First-principles data

When a surface W atom (bonded to 10 W, and to C of the adsorbate; level with the adsorbate-free surface's top heavy atom; one of 2 alike) beside the adsorbed product of the step Ru(dmbd)(CO)3 → Ru(dmbd)(CO)2* + CO* (dmbd = 2,3-dimethylbutadiene) on clean W(110) surface (θ = 0.88 nm⁻²) is calculated with r²SCAN ΔSCF on r²SCAN+rVV10 geometries (remark: its lab check passed, but had no case like this; the product may have lower forms), the E_B(W 4f7/2) (E_F = 0, calibrated to one experimental line) is 30.98 eV, the W 4f7/2 chemical shift referenced to the substrate's own W 4f7/2 line is -0.41 eV, the initial-state contribution to the W 4f7/2 core-level shift relative to the substrate peak is -0.35 eV and the relaxation contribution to the W 4f7/2 chemical shift with respect to the substrate peak is -0.06 eV.